Calculated properties

DFT-LDA predicts that a 2D slab of ordered CdIBr$_{0.5}$Cl$_{0.5}$ (remark: doubtful: the cell and its end members may not have kept one structure) has an energy of mixing from Cd2I3Cl and Cd2Br3Cl as such sheets of 0.420 meV/atom.
PET-OMat-S (machine-learned potential) gives a 2D slab of ordered CdI$_{0.75}$Br$_{0.75}$Cl$_{0.5}$ (remark: doubtful: the cell and its end members may not have kept one structure) an energy of mixing from Cd2I3Cl and Cd2Br3Cl as such sheets of 1.459 meV/atom.